{"formula": "Ca2PoI2", "sg": "P-3m1", "xc": "r2SCAN+rVV10", "in-plane (ab) hole effective mass [m₀]": 0.64, "hole effective mass along [001] [m₀]": 28}
{"formula": "C7H17NO2Si", "sg": "P21", "xc": "r2SCAN+rVV10", "effective hole mass parallel to b [m₀]": 9.4, "m*_h,a [m₀]": 20}
{"formula": "CsRb2AgS2", "sg": "Pnnm", "xc": "r2SCAN+rVV10", "effective hole mass parallel to b [m₀]": 2.9, "m*_h,a [m₀]": 3.6, "hole effective mass along [001] [m₀]": 9.7}
{"formula": "Ca2LaAgS4", "sg": "P2/m", "xc": "DFT-r2SCAN", "hole effective mass m_h* at 2° to the [101] axis [m₀]": 0.85, "effective hole mass parallel to b [m₀]": 1.3, "effective mass of holes in the [10−1] direction [m₀]": 7.7}
{"formula": "BaSrVS4", "sg": "P21/m", "xc": "r2SCAN+rVV10", "effective hole mass parallel to b [m₀]": 3.2, "effective mass of holes in the [10−1] direction [m₀]": 5.1, "hole effective mass m_h* at 15° to the [101] axis [m₀]": 5.8}
{"formula": "Na3Tl3CoBr8", "sg": "R-3m", "xc": "r2SCAN+U+rVV10", "in-plane (ab) hole effective mass [m₀]": 2.1, "hole effective mass along [001] [m₀]": 0.35}
{"formula": "Li2CaZrCl8", "sg": "P-1", "xc": "r2SCAN+rVV10", "hole effective mass m_h* at 11° to the [110] axis [m₀]": 2.9, "hole effective mass m_h* at 16° to the [1−10] axis [m₀]": 6.7, "hole mass 11° off the ab-plane normal [m₀]": 15}
{"formula": "Fr6PoO6", "sg": "R-3", "xc": "r2SCAN+rVV10", "in-plane (ab) hole effective mass [m₀]": 6.9, "hole effective mass along [001] [m₀]": 7.7}
{"formula": "C4H5BK2O7", "sg": "P212121", "xc": "r2SCAN+rVV10", "effective hole mass parallel to b [m₀]": 13, "m*_h,a [m₀]": 22}
{"formula": "BiTa2O6F", "sg": "Imma", "xc": "DFT-r2SCAN", "effective hole mass parallel to b [m₀]": 2.9, "hole effective mass along [001] [m₀]": 5.8, "m*_h,a [m₀]": 8.9}
{"formula": "CuMnSbO6", "sg": "P42nm", "xc": "r2SCAN+U", "in-plane (ab) hole effective mass [m₀]": 1.6, "hole effective mass along [001] [m₀]": 1.8}
{"formula": "LuAgOTe", "sg": "P4/nmm", "xc": "DFT-r2SCAN", "in-plane (ab) hole effective mass [m₀]": 0.34, "hole effective mass along [001] [m₀]": 3.2}
{"formula": "Li2ScO2F", "sg": "Pmmn", "xc": "DFT-r2SCAN", "m*_h,a [m₀]": 0.54, "effective hole mass parallel to b [m₀]": 2.0}
{"formula": "Li3FeCuH6", "sg": "R-3m", "xc": "DFT-r2SCAN", "hole effective mass along [001] [m₀]": 2.2}
{"formula": "Ba3Ga2N4", "sg": "Pnna", "xc": "DFT-r2SCAN", "hole effective mass along [001] [m₀]": 1.9, "m*_h,a [m₀]": 2.9, "effective hole mass parallel to b [m₀]": 5.3}
{"formula": "MgScVO4", "sg": "C2/m", "xc": "r2SCAN+U", "effective hole mass parallel to b [m₀]": 7.8, "hole effective mass at 5° from the c axis [m₀]": 19}
{"formula": "SrMgAsI", "sg": "R-3m", "xc": "r2SCAN+rVV10", "in-plane (ab) hole effective mass [m₀]": 0.94, "hole effective mass along [001] [m₀]": 38}
{"formula": "AgBiW2O8", "sg": "C2/m", "xc": "DFT-r2SCAN", "hole effective mass at 6 degrees from the direction perpendicular to the bc plane [m₀]": 3.9, "effective hole mass parallel to b [m₀]": 4.9, "hole effective mass at 6° from the c axis [m₀]": 6.8}
{"formula": "K2IrH2F8", "sg": "P21/c", "xc": "DFT-r2SCAN", "hole effective mass along [001] [m₀]": 30, "effective hole mass parallel to b [m₀]": 34}
{"formula": "KLuZnS3", "sg": "Cmcm", "xc": "DFT-r2SCAN", "m*_h,a [m₀]": 0.33, "hole effective mass along [001] [m₀]": 2.5, "effective hole mass parallel to b [m₀]": 4.9}
{"formula": "ThSnI6", "sg": "P-31c", "xc": "r2SCAN+rVV10", "in-plane (ab) hole effective mass [m₀]": 0.49, "hole effective mass along [001] [m₀]": 0.43}
{"formula": "AgCNH2S2", "sg": "I-42d", "xc": "DFT-r2SCAN", "in-plane (ab) hole effective mass [m₀]": 2.9, "hole effective mass along [001] [m₀]": 2.7}
{"formula": "CsBiCdTe3", "sg": "Cmcm", "xc": "r2SCAN+rVV10", "m*_h,a [m₀]": 0.35, "effective hole mass parallel to b [m₀]": 0.77, "hole effective mass along [001] [m₀]": 1.8}
{"formula": "KCeAgSe3", "sg": "P21/m", "xc": "r2SCAN+rVV10", "effective hole mass parallel to b [m₀]": 0.47, "hole band mass in a direction inclined at 3° to [100] [m₀]": 23}